Calculated properties

Compound & Symmetry & System & expt. & Functional & Remark & Result \\
\hline
MoNb2CN2 & P3m1 & - & - & AM05 & - & DOS within ~0.2 eV of EF 0.498 states/eV per atom \\
Cr4C3N & Pm-3m, No. 221 & - & - & LDA & not the ground state & DOS within ~0.2 eV of EF 1.018 states/eV per atom; spin polarization near the Fermi level 41.19 %; maximum local spin moment 1.069 Bohr magnetons \\
TaOTe & Pmn21 & at 7.5 GPa & - & PBE & - & DOS within ~0.2 eV of EF 0.574 states/eV per atom \\
rock-salt SiC & - & - & - & LDA & - & DOS within ~0.2 eV of EF 0.154 states/eV per atom; average vF 5.001 10⁵ m/s \\
NiPtGe2 & Pmc21, No. 26 & uniaxial [010] strain of -1.2% & - & r²SCAN & - & DOS within ~0.2 eV of EF 0.249 states/eV per atom \\
Ag2NiSn & Pmmn & at 5 GPa & - & TPSS & - & DOS within ~0.2 eV of EF 0.390 states/eV per atom \\
LiPt & Pm-3m, No. 221 & - & - & PBEsol & - & DOS within ~0.2 eV of EF 0.350 states/eV per atom; average vF 9.902 10⁵ m/s \\
MoSnS2Se2 & P3m1, No. 156 & under biaxial strain of -0.8% in the (0001) plane & - & PBE+D3(BJ) & - & DOS within ~0.2 eV of EF 0.263 states/eV per atom \\
δ-HfN & - & - & shear modulus 202 GPa (cubic), Young's modulus 411 GPa (rock salt), C11 679 GPa (rock salt), C12 119 GPa (rock salt) & PBE & - & DOS within ~0.2 eV of EF 0.307 states/eV per atom; average vF 10.76 10⁵ m/s; Hill shear modulus 159.9 GPa; E_VRH 400.8 GPa; elastic tensor component C11 584.0 GPa; elastic tensor component C12 113.6 GPa \\
NbZrHfN3 & Imm2, No. 44 & - & - & r²SCAN & - & DOS within ~0.2 eV of EF 0.308 states/eV per atom \\
MnP-type NiSi & Pnma & +1% biaxial strain in the (001) plane & - & PBE & - & DOS within ~0.2 eV of EF 0.258 states/eV per atom; strain energy 2.335 meV per atom; average in-plane stress (σxx + σyy)/2 (tensile > 0) 2.968 GPa \\
InCuAg & P3m1, No. 156 & - & - & LDA & - & DOS within ~0.2 eV of EF 0.307 states/eV per atom \\
α-Ti & P63/mmc & - & - & rev-vdW-DF2 & - & DOS within ~0.2 eV of EF 1.031 states/eV per atom; average vF 2.628 10⁵ m/s \\
Co4Mn2GeSb & R-3m, No. 166 & - & - & r²SCAN & - & DOS within ~0.2 eV of EF 0.216 states/eV per atom; spin polarization near the Fermi level 98.59 %; maximum local spin moment 3.390 Bohr magnetons \\
orthorhombic WP & - & - & - & r2SCAN+SOC & - & DOS within ~0.2 eV of EF 0.382 states/eV per atom \\
Mo2Nb2CAs3 & P3m1, No. 156 & - & - & rev-vdW-DF2 & - & DOS within ~0.2 eV of EF 0.435 states/eV per atom \\
HfMoS3Te & P3m1 & +2% biaxial strain in the (0001) plane, other dimensions held & - & rev-vdW-DF2 & - & DOS within ~0.2 eV of EF 0.278 states/eV per atom; strain energy 10.58 meV per atom; average in-plane stress (σxx + σyy)/2 (tensile > 0) 3.908 GPa \\
AuInNF & R3m & - & - & TPSS & - & DOS within ~0.2 eV of EF 0.333 states/eV per atom; average vF 1.858 10⁵ m/s \\
Sb4As3I3 & C2/m, No. 12 & under biaxial strain of -1% in the (001) plane & - & LDA & - & DOS within ~0.2 eV of EF 0.448 states/eV per atom; strain energy 1.116 meV per atom; average in-plane stress (σxx + σyy)/2 (tensile > 0) -0.547 GPa \\
Mo3HfN4 & P-3m1, No. 164 & under biaxial strain of -1.5% in the (0001) plane & - & PBEsol & - & DOS within ~0.2 eV of EF 0.353 states/eV per atom; strain energy 9.461 meV per atom; average in-plane stress (σxx + σyy)/2 (tensile > 0) -10.06 GPa \\
GeMo3C3Sn & P3m1, No. 156 & pressurized to 20 GPa & - & PW91 & - & DOS within ~0.2 eV of EF 0.538 states/eV per atom \\
Mo3Pd & Pm-3m & - & - & PBE & - & DOS within ~0.2 eV of EF 0.822 states/eV per atom \\
rock-salt NbC & Fm-3m, No. 225 & - & - & AM05 & - & DOS within ~0.2 eV of EF 0.356 states/eV per atom; average vF 8.250 10⁵ m/s \\
fluorite-type TiH2 & - & - & - & PBEsol & doubtful: the average over energy may be far from the value at the Fermi level itself, and can even change the other way & DOS within ~0.2 eV of EF 0.564 states/eV per atom \\
TiNbN2 & P4/mmm, No. 123 & under biaxial strain of +1% in the (100) plane & - & rev-vdW-DF2 & - & DOS within ~0.2 eV of EF 0.471 states/eV per atom; average vF 7.653 10⁵ m/s; strain energy 3.426 meV per atom; average in-plane stress (σxx + σyy)/2 (tensile > 0) 5.664 GPa \\
τ-MnAl & P4/mmm & on the lattice of MnGa & unstrained MnAl (τ, P4/mmm): ordered moment 1.94 μB (for Mn) & PBE & - & DOS within ~0.2 eV of EF 0.575 states/eV per atom; average vF 4.741 10⁵ m/s; spin polarization near the Fermi level -36.88 %; maximum local spin moment 2.447 Bohr magnetons \\
NiCu & Pm-3m & - & - & RPBE & doubtful & DOS within ~0.2 eV of EF 1.211 states/eV per atom; spin polarization near the Fermi level -46.18 % \\
Al2MgCGe & P3m1, No. 156 & pressurized to 1.5 GPa & - & r²SCAN & - & DOS within ~0.2 eV of EF 0.120 states/eV per atom \\
Sn4C3Ge & P3m1, No. 156 & under biaxial strain of -1.2% in the (11-20) plane & - & LDA & - & DOS within ~0.2 eV of EF 0.153 states/eV per atom; strain energy 3.265 meV per atom; average in-plane stress (σxx + σyy)/2 (tensile > 0) -2.629 GPa \\
CrCS & Pmn21, No. 31 & - & - & LDA & - & DOS within ~0.2 eV of EF 0.635 states/eV per atom \\
Al2Ti & Cmmm, No. 65 & uniaxial [100] strain of -1.2% & - & WC & - & DOS within ~0.2 eV of EF 0.436 states/eV per atom \\
inverse perovskite InLa3N & - & - & - & LDA & - & DOS within ~0.2 eV of EF 0.527 states/eV per atom \\